Computed values

According to PBEsol, MoN2O2Ti (space group C2/m) (+1% biaxial strain in the (010) plane, other dimensions held) has a total energy per atom referenced to zero strain of 2.996 meV/atom and an average in-plane stress (tensile positive) of 4.146 GPa. According to r2SCAN, iron trigallide (space group P42/mnm) (-1.2% biaxial strain in the (001) plane) has a total energy per atom referenced to zero strain of 3.192 meV/atom and an average in-plane stress (tensile positive) of -2.576 GPa. At the GFN1-xTB (tight binding) level, AlB4N4P (space group R3m) shows a V/N of 8.2 Å³/atom. According to MACE-MPA-0 (machine-learned potential), ordered CoGe0.25Si0.75 (space group R3) (-3.6% biaxial strain in the (10-10) plane) has a V/N of 10.7 Å³/atom. At the HSE06@PBE level, aluminum orthotantalate (space group Pc) shows a calculated minimum direct band gap of 5.284 eV. At the LDA level, rock-salt AgCl (space group Fm-3m) (-0.75% uniaxial strain along [110]) shows an average electron effective mass of 0.25 m0. As measured, unstrained AgCl (Fm-3m) has an electron mass of 0.43 m_e (polaron). At the PET-OMat-S (machine-learned potential) level, Co2FeSe4 (space group C2/m) shows a V/N of 16.9 Å³/atom. According to r2SCAN+D3(BJ), dilithium sulfide (space group Fm-3m) (on the lattice of Li2Se) has a direction-averaged hole mass m_h (harmonic mean) of 0.801 m0, a shear modulus (VRH average) of 27.41 GPa, a VRH Young's modulus of 59.40 GPa, an elastic stiffness c11 of 64.85 GPa and an elastic stiffness c12 of 3.23 GPa. According to PBE, a two-dimensional (2D) nanosheet of S4TaW has a workfunction of 5.85 eV. According to PBEsol, In2GaAlS6 (space group P-6m2) (remark: without LO-TO splitting) has a highest-frequency Γ mode without LO–TO splitting of 443 cm⁻¹. At the rev-vdW-DF2 level, 2H-tungsten(IV) sulfide shows a ρ of 7.633 g/cm^3, a mean distance to the closest neighbouring atom of 2.416 angstrom, a lattice parameter a of 3.170 angstrom, a c of 12.40 angstrom and an avg. NN distance at the S site (3 neighbors) of 2.416 angstrom. As measured, it has a density of 7.7325 g/cm³ (molybdenite, 299 K, X-ray diffraction) and a = 3.154, c = 12.362 Å (tungstenite). According to PW91, CaAu2O4 (space group I41/a) (on the lattice of SrAu2O4) (remark: doubtful) has a direction-averaged hole mass m_h (harmonic mean) of 2.542 m0.